Simulation summary

We ran DFT-PBEsol on the band of the bend of OH bonded to B (mixed with the B-O stretch of OH bonded to B; the 2nd highest in wavenumber of 3 such; one mode per cell) at the reacting site before the step B-O-H* + Hf(NMe2)4 → B-O-Hf(NMe2)3* + HNMe2 (earlier: BCl3 binds at O-H and loses Cl as HCl, then H2O replaces the grafted group's Cl with OH, releasing HCl (twice)) on low-cristobalite SiO2(101) (single-silanol coverage: 4.9 nm⁻²) (1.6 nm² surface cell) (remark: not checked against measurements) and found that its IR band intensity per simulation cell (electric field along the surface normal) is 9.9 km/mol.